Computed values

With GGA-PBEsol, we obtain for CdHgZn₂S₄ (I4̄2m) (on the lattice of MgHgZn2S4) a theoretical lowest direct bandgap of 0.983 eV.